Computed values

We ran LAK on r2SCAN geometries on a Ga atom (bonded to 5 O; 3.08 Å from the defect) at an O vacancy holding one H (charge -1; as H on metal; the missing O was bonded to 2 In and 1 Zn; nearest metals In at 1.4 Å, In at 2.4 Å, Zn at 2.6 Å, Ga at 3.1 Å and In at 3.7 Å) in a-InGaZnO4 (low density, 4.75 g/cc) (remark: such values missed their lab check; a learned potential made the glass; metals trap two of the electrons, and in HSE06 such forms are almost never as stable as charge +1) and found that its ⁷¹Ga C_Q is -17.0 MHz.